Computed values

Calculations on β-MgCl2 (P-3m1) with r2SCAN and r2SCAN+rVV10 yield a highest polar longitudinal optical phonon frequency of 401 1/cm. Calculations on La₃NSe₃ (Pnma, orthorhombic) with r2SCAN and r2SCAN+rVV10 yield a highest polar longitudinal optical phonon frequency of 497 1/cm. With r2SCAN, we obtain for V₃TlO₈ (P2₁/m, monoclinic) a highest polar longitudinal optical phonon frequency of 1059 1/cm. With r2SCAN, we obtain for sulvanite-type Cu3TaS4 (P-43m) a highest polar longitudinal optical phonon frequency of 422 1/cm. With r2SCAN, we obtain for NiSi₃P₄ (I-42m, tetragonal) a highest polar longitudinal optical phonon frequency of 519 1/cm. Calculations on Ti₂MgCaO₆ (R3, rhombohedral) with r2SCAN yield a highest polar longitudinal optical phonon frequency of 786 1/cm. Calculations on C6H6Li2O6 (C2/m) with r2SCAN and r2SCAN+rVV10 yield a highest polar longitudinal optical phonon frequency of 3566 1/cm. With r2SCAN and HSE06, we obtain for PtCu₂Y₂Ba₃O₁₀ (C2/m, monoclinic) a highest polar longitudinal optical phonon frequency of 669 1/cm. With r2SCAN+U and HSE06, we obtain for Mn₄Sr₇O₁₂ (P2₁/c, monoclinic) a highest polar longitudinal optical phonon frequency of 702 1/cm. With r2SCAN, we obtain for RhAsS (P2₁3, cubic) a highest polar longitudinal optical phonon frequency of 384 1/cm. Calculations on SiB₃ (Imma, orthorhombic) with r2SCAN yield a highest polar longitudinal optical phonon frequency of 1080 1/cm. Calculations on TlKBr₄ (Pnna, orthorhombic) with r2SCAN and r2SCAN+rVV10 yield a highest polar longitudinal optical phonon frequency of 210 1/cm. Calculations on ordered Mg₀.₂₅Cd₀.₂₅Zn₀.₅S (I-42m, tetragonal) with r2SCAN yield a highest polar longitudinal optical phonon frequency of 401 1/cm. Calculations on Cu₂Nd₄O₇ (C2/m, monoclinic) with r2SCAN yield a highest polar longitudinal optical phonon frequency of 659 1/cm. Calculations on GeVO4 (Cmmm) with PBEsol+U yield a highest polar longitudinal optical phonon frequency of 793 1/cm. Calculations on YKS₂ (R-3m, rhombohedral) with r2SCAN and r2SCAN+rVV10 yield a highest polar longitudinal optical phonon frequency of 323 1/cm.